{"formula": "Al2O3 covered by BaNi", "xc": "r²SCAN", "remark": "a learned potential made the glass", "work function of the parted electrode [eV]": 2.29, "unrelaxed work of separation [J/m²]": 1.98}
{"formula": "GaPb on amorphous ZrO2", "xc": "r²SCAN", "remark": "a learned potential made the glass", "work function of the parted electrode [eV]": 3.93, "unrelaxed work of separation [J/m²]": 0.394}
{"formula": "HfO2 covered by ScZr", "xc": "r²SCAN", "remark": "a learned potential made the glass", "work function of the parted electrode [eV]": 3.19, "unrelaxed work of separation [J/m²]": 3.98}
{"formula": "Al2O3 covered by Zr", "xc": "r²SCAN", "remark": "a learned potential made the glass", "work function of the parted electrode [eV]": 3.42, "unrelaxed work of separation [J/m²]": 3.43}
{"formula": "Be3Ru on amorphous Al2O3", "xc": "r²SCAN", "remark": "a learned potential made the glass", "work function of the parted electrode [eV]": 4.05, "unrelaxed work of separation [J/m²]": 2.79}
{"formula": "ZrO2 covered by HfRh", "xc": "r²SCAN", "remark": "a learned potential made the glass", "work function of the parted electrode [eV]": 3.74, "unrelaxed work of separation [J/m²]": 3.45}
{"formula": "Al2O3 covered by VZr", "xc": "r²SCAN", "remark": "a learned potential made the glass", "work function of the parted electrode [eV]": 3.44, "unrelaxed work of separation [J/m²]": 3.31}
{"formula": "ZrO2 covered by Pd3Ta", "xc": "r²SCAN", "remark": "a learned potential made the glass", "work function of the parted electrode [eV]": 4.50, "unrelaxed work of separation [J/m²]": 1.74}
{"formula": "Al2O3 covered by CuOs", "xc": "r²SCAN", "remark": "a learned potential made the glass", "work function of the parted electrode [eV]": 4.21, "unrelaxed work of separation [J/m²]": 1.30}
{"formula": "HfO2 covered by Ag", "xc": "r²SCAN", "remark": "a learned potential made the glass", "work function of the parted electrode [eV]": 4.01, "unrelaxed work of separation [J/m²]": 0.515}
{"formula": "HfSiO4 covered by BeTi", "xc": "r²SCAN", "remark": "a learned potential made the glass", "work function of the parted electrode [eV]": 3.48, "unrelaxed work of separation [J/m²]": 3.00}
{"formula": "ZrO2 covered by BeHf", "xc": "r²SCAN", "remark": "a learned potential made the glass", "work function of the parted electrode [eV]": 3.71, "unrelaxed work of separation [J/m²]": 4.33}
{"formula": "HfO2 covered by Au3Nb", "xc": "r²SCAN", "remark": "a learned potential made the glass", "work function of the parted electrode [eV]": 4.68, "unrelaxed work of separation [J/m²]": 0.827}
{"formula": "Rh3Al on amorphous HfO2", "xc": "r²SCAN", "remark": "a learned potential made the glass", "work function of the parted electrode [eV]": 4.52, "unrelaxed work of separation [J/m²]": 2.17}
{"formula": "ZrO2 covered by CaGa", "xc": "r²SCAN", "remark": "a learned potential made the glass", "work function of the parted electrode [eV]": 2.88, "unrelaxed work of separation [J/m²]": 3.05}
{"formula": "HfO2 covered by Ti3Be", "xc": "r²SCAN", "remark": "a learned potential made the glass", "work function of the parted electrode [eV]": 3.64, "unrelaxed work of separation [J/m²]": 3.94}
{"formula": "ZrO2 covered by Ru3Ag", "xc": "r²SCAN", "remark": "a learned potential made the glass", "work function of the parted electrode [eV]": 4.18, "unrelaxed work of separation [J/m²]": 1.11}
{"formula": "ZrO2 covered by FePd", "xc": "r²SCAN", "remark": "a learned potential made the glass", "work function of the parted electrode [eV]": 4.62, "unrelaxed work of separation [J/m²]": 1.17}
{"formula": "Al2O3 covered by HfSc", "xc": "r²SCAN", "remark": "a learned potential made the glass", "work function of the parted electrode [eV]": 3.11, "unrelaxed work of separation [J/m²]": 4.24}
{"formula": "Al2O3 covered by Al3Si", "xc": "r²SCAN", "remark": "a learned potential made the glass", "work function of the parted electrode [eV]": 4.22, "unrelaxed work of separation [J/m²]": 1.80}
{"formula": "HfO2 covered by GaTa", "xc": "r²SCAN", "remark": "a learned potential made the glass", "work function of the parted electrode [eV]": 4.37, "unrelaxed work of separation [J/m²]": 1.28}
{"formula": "Al2O3 covered by FeHf", "xc": "r²SCAN", "remark": "a learned potential made the glass", "work function of the parted electrode [eV]": 3.48, "unrelaxed work of separation [J/m²]": 3.16}
{"formula": "Al2O3 covered by ReW", "xc": "r²SCAN", "remark": "a learned potential made the glass", "work function of the parted electrode [eV]": 4.34, "unrelaxed work of separation [J/m²]": 2.18}
{"formula": "AlCd on amorphous Al2O3", "xc": "r²SCAN", "remark": "a learned potential made the glass", "work function of the parted electrode [eV]": 4.06, "unrelaxed work of separation [J/m²]": 1.13}